Computed values

Compound & Symmetry & Case & Theory & Distance between N and its nearest B neighbour [angstrom] & Distance between N and its nearest P neighbour [angstrom] & 2nd shortest N-P interatomic distance around N [angstrom] & 2nd shortest N-B interatomic distance around N [angstrom] \\
\hline
zinc-blende BP & F-43m & interstitial N, charge -1 & r²SCAN & 1.40 & 1.55 & 2.28 & 2.41 \\